{"compound": "polar orthorhombic HfO₂", "space_group": "Pca2₁", "system": "C_O–C_O center, charge +1, spin 1/2, on the O site with 4 Hf at a mean 2.18 Å and the O site with 4 Hf at a mean 2.18 Å, about C1 symmetry, nucleus: Hf with 5 O at 2.03 to 2.22 Å and 2 C at 2.23 to 2.26 Å, 2.23 Å from the atom with the most spin", "method": "DD-PBE0 on HSE06 geometries", "remark": "the electron may be partly the host's own", "net spin on the atom (in its Voronoi cell) [electrons]": 0.120}
{"compound": "3C-SiC", "space_group": "F-43m", "system": "Be on Si's site, 3C polytype, charge 0, spin 1, about C2v symmetry, nucleus: Si with 4 C at 1.87 to 1.90 Å, 1.87 Å from the atom with the most spin, mean of 4 alike", "method": "PBEsol on HSE06 geometries", "net spin on the atom (in its Voronoi cell) [electrons]": 0.007}